* CsUTiTe5 (Pmma), +2.4% biaxial strain in the (001) plane, other dimensions held: r²SCAN net moment 0.3 μB per atom
* Ca2Ni4AgSb3 (P-4m2): r²SCAN density 6.864 g/cm³, mean distance to the nearest neighbour 2.649 Å, lattice constant a 4.341 Å, lattice constant c 10.12 Å, mean distance from the Ni site to its first shell of neighbours 2.524 Å